Calculated properties

Task: estimate the EAM (force field) result for Co2Ag2Al3 (Cm) (-2% [001] uniaxial strain) (remark: doubtful: it relaxed to a cell whose proportions differ from the given one's by over 8%).
Answer: E(ε) − E(0) 3.001 meV/atom and σ (uniaxial, tension positive) -3.189 GPa

Q: What does MACE-MPA-0 (machine-learned potential) give for HfGe3O8 (Immm)?
A: The heat of formation is -2.20 eV/atom.

Task: estimate the revTPSS result for SnPbCd2Zn4Te8 (Pm).
Answer: calculated lowest direct bandgap 1.359 eV

Q: What does BLYP give for Mg2SO (P4/mmm) (+1% biaxial strain in the (001) plane)?
A: The mean atomic volume is 14.9 Å³/atom.